Calculated properties

crystal; symmetry; system; method; remark; defect formation energy [eV]
tetragonal HfTiSi₂O₈; I4̄m2, #119; neutral titanium-on-silicon antisite (TiSi) (site 2 of 2), 36-atom cell, from the pure elements; GGA-PBE; -; 0.51
monoclinic Ti₄VCrC₄; C2/m, #12; neutral carbon-site vacancy (v_C) (next to 1 Cr, 3 Ti and 2 V), 30-atom cell, from the pure elements; PET-OMat-S (machine-learned potential); -; 1.43
monoclinic Ga₂Al₂GeO₈; C2/m, #12; neutral oxygen self-interstitial (Oᵢ), 39-atom cell, from the pure elements; LDA; doubtful: it includes the strain energy of another functional's geometry; 1.91
NaSi2; P4132; neutral Na-on-Si antisite, 24-atom cell, Na-rich; GGA-PBEsol; -; 1.26